DFT results

r2SCAN meta-GGA predicts that Sc2ZrZn3 [P4/mmm, no. 123] has a product of resistivity and electron mean free path along the c direction of 24.38 10⁻¹⁶ Ω m².
r2SCAN meta-GGA gives Zn3BiI3 [Pm, no. 6] an enthalpy of formation of -0.49 eV atom⁻¹.
MACE-MPA-0 (machine-learned potential) gives Ru2GaAl [P4/mmm, no. 123] a shear modulus (VRH average) of 105.7 GPa, a Young's modulus (Voigt–Reuss–Hill average) of 268.0 GPa, a c11 of 335.2 GPa, a c12 of 122.8 GPa, a c13 of 119.2 GPa and a c33 of 338.3 GPa.
rev-vdW-DF2 predicts that Ba2Au [I4/mmm] has a wavenumber of the lowest-lying optical phonon at the Brillouin zone centre (negative if imaginary) of 54.13 cm⁻¹.
GGA-PBEsol predicts that ZnGa2 [Fm-3m] has a polarization-averaged intraband plasma energy of 9.379 eV and a direction-averaged ρλ of 7.625 10⁻¹⁶ Ω m².
DD-r2SCANH gives MgPbF6 [R-3, no. 148] a computed VBM–CBM gap of 8.62 eV.
PBEsol on HSE06 bands + spin-orbit coupling predicts that GeSi2 [I-4m2, no. 119] (uniaxial strain ε = +1.2% along [001]) has a p-type carrier mobility at room temperature (orientational average) of 2518 cm2/V·s, a hole mobility parallel to the applied stress at room temperature of 2218 cm2/V·s and a 300 K mobility of holes averaged over directions perpendicular to the stress of 2667 cm2/V·s.
GGA-PBEsol predicts that AgSc2In [Pmmm, no. 47] has an average DOS within approximately ±0.2 eV of the Fermi level of 0.818 states/eV per atom, an avg. Fermi velocity vF of 2.740 10⁵ m/s, a polarization-averaged intraband plasma energy of 3.673 eV, an intraband plasma frequency ωp (E ∥ ab) of 3.638 eV, an ωp ∥ c of 3.742 eV and a direction-averaged ρλ of 14.75 10⁻¹⁶ Ω m².